HSE06+BSE gives KB$_2$BiO$_6$ (space group R-3) an E$_B$ of the lowest-lying direct exciton of 1.466 eV and a lowest bright exciton energy of 2.705 eV. HSE06+BSE gives C$_2$H$_7$N$_3$O$_2$ (space group P-1) (under an applied pressure of 2 GPa) an E$_B$ of the lowest-lying direct exciton of 2.979 eV. G0W0+BSE gives HP1-SiS$_2$ ([010], [100] shear strain component = +2.4%) an E$_B$ of the lowest-lying direct exciton of 0.687 eV and a n$_{BSE}$(589 nm) of 2.207. HSE06+BSE predicts that C$_6$H$_{10}$N$_4$O (space group P-1) has an E$_B$ of the lowest-lying direct exciton of 3.010 eV and a lowest bright exciton energy of 3.584 eV. HSE06+BSE predicts that GeF$_4$ (space group C2/c) has an E$_B$ of the lowest-lying direct exciton of 3.765 eV, a lowest bright exciton energy of 5.288 eV and a n$_{BSE}$(589 nm) of 1.440. G0W0+BSE predicts that BiNS2F6 (space group Cmmm) (+1.5% shear strain between [100] and [010]) has an E$_B$ of the lowest-lying direct exciton of 3.055 eV and a lowest bright exciton energy of 4.537 eV. HSE06+BSE predicts that RbAgSiCl$_6$ (space group P312) (under an applied pressure of 2 GPa) has an E$_B$ of the lowest-lying direct exciton of 1.269 eV, an optical reflectivity at a wavelength of 589 nm of 8.994 % and a 589 nm refractive index of 1.857. HSE06+BSE gives C$_4$H$_6$O$_2$ (space group Fdd2) an E$_B$ of the lowest-lying direct exciton of 2.649 eV, a lowest bright exciton energy of 5.102 eV and a n$_{BSE}$(589 nm) of 1.609. HSE06+BSE gives C4H12F4O2Se2Sn2 (space group P-1) (-1.2% uniaxial strain along [100]) an E$_B$ of the lowest-lying direct exciton of 1.686 eV, a lowest bright exciton energy of 3.352 eV and a n$_{BSE}$(589 nm) of 1.936. HSE06+BSE gives Mg$_2$MoO$_5$ (space group Cmcm) an E$_B$ of the lowest-lying direct exciton of 1.361 eV and a lowest bright exciton energy of 2.668 eV. HSE06+BSE predicts that BrCl₂Li₂Rb (space group No. 71) (uniaxially strained by -1.6% along [010]) has an E$_B$ of the lowest-lying direct exciton of 0.859 eV, a lowest bright exciton energy of 5.290 eV and a n$_{BSE}$(589 nm) of 1.830. HSE06+BSE gives CsInMo2O8 (space group P-3m1) an E$_B$ of the lowest-lying direct exciton of 2.505 eV, a lowest bright exciton energy of 3.975 eV and a n$_{BSE}$(589 nm) of 1.789. HSE06+BSE predicts that LiP$_3$O$_8$ (space group C2/m) (using the LiAs$_3$O$_8$ cell parameters) has an E$_B$ of the lowest-lying direct exciton of 1.240 eV and a n$_{BSE}$(589 nm) of 1.747. HSE06+BSE predicts that Li3TaO4 (space group Pmn21) (at 5 GPa) has an E$_B$ of the lowest-lying direct exciton of 1.074 eV, a lowest bright exciton energy of 4.691 eV and a n$_{BSE}$(589 nm) of 1.958. HSE06+BSE predicts that CBrN (space group P4/nmm) (under an applied pressure of 1.5 GPa) has an E$_B$ of the lowest-lying direct exciton of 2.310 eV, a lowest bright exciton energy of 4.585 eV and a n$_{BSE}$(589 nm) of 1.849. G0W0+BSE gives Ge$_2$H$_6$O$_2$S (space group Cmcm) (uniaxially strained by -2.25% along [010]) an E$_B$ of the lowest-lying direct exciton of 1.149 eV, a lowest bright exciton energy of 4.609 eV and a n$_{BSE}$(589 nm) of 1.776. HSE06+BSE predicts that GeO$_2$ (space group I4/m) has an E$_B$ of the lowest-lying direct exciton of 0.528 eV and a n$_{BSE}$(589 nm) of 1.843. Measurements on GeO2 (amorphous) find a refractive index of 1.6 (glass). HSE06+BSE gives SrSnZr2O6 (space group R3) (at 8 GPa) an E$_B$ of the lowest-lying direct exciton of 0.444 eV, a lowest bright exciton energy of 3.493 eV and a n$_{BSE}$(589 nm) of 2.394. G0W0+BSE predicts that SiO2 (space group P6222) has an E$_B$ of the lowest-lying direct exciton of 1.306 eV and a n$_{BSE}$(589 nm) of 1.488. Measurements on it find a refractive index of 1.54 (high (β) quartz, at 589 nm, mean index, high-temperature form). Measurements on SiO2 (α-quartz, P3121) find an exciton binding energy of 0.6 eV (single crystal, approximate, absorption edge minus first exciton peak). HSE06+BSE gives SO3 (space group P21/c) (+4.5% shear strain between [001] and [010]) an E$_B$ of the lowest-lying direct exciton of 2.233 eV, a lowest bright exciton energy of 5.807 eV, a strong-absorption onset (α = 10 μm⁻¹) of 5.663 eV, an optical reflectivity at a wavelength of 589 nm of 6.728 % and a 589 nm refractive index of 1.700. HSE06+BSE gives Sr2BiSbO4BrCl (space group Pm) (at 8 GPa) an E$_B$ of the lowest-lying direct exciton of 0.622 eV, a lowest bright exciton energy of 4.117 eV and a n$_{BSE}$(589 nm) of 2.231. HSE06+BSE gives monoclinic benzene (C$_6$H$_6$) (space group P2$_1$/c) an E$_B$ of the lowest-lying direct exciton of 2.200 eV and a n$_{BSE}$(589 nm) of 1.886. HSE06+BSE predicts that ZrO2 (space group I41/amd) (on the lattice of PbO2) has an E$_B$ of the lowest-lying direct exciton of 0.650 eV, a lowest bright exciton energy of 4.623 eV and a n$_{BSE}$(589 nm) of 2.124. Experimentally, unstrained ZrO2 (phase not stated) has a refractive index of 2.19 (average index). G0W0+BSE predicts that C4H6N2Te2Si (space group Pmmn) (at 1 GPa) has an E$_B$ of the lowest-lying direct exciton of 1.600 eV, a lowest bright exciton energy of 3.578 eV and a n$_{BSE}$(589 nm) of 1.884.